First-principles data

With DFT-PBE, we obtain for ordered MoS<sub>1.75</sub>Se<sub>0.25</sub> (space group Cm, monoclinic) a m<sub>h</sub>* (harmonic average over directions) of 0.740 m_e. Calculations on CaO<sub>3</sub>Ti (space group Pm-3m, cubic) (cell parameters taken from CaZrO<sub>3</sub>) with DFT-r2SCAN (remark: doubtful) yield an electron effective mass m* of 0.71 m_e. Calculations on MoNTi (space group Fdd2, orthorhombic) with DFT-PBEsol yield a volume of 11.8 Å³ per atom. With DFT-HSE06, we obtain for Mn2SSe (space group P3m1) a net magnetization of 2.50 Bohr magnetons per atom.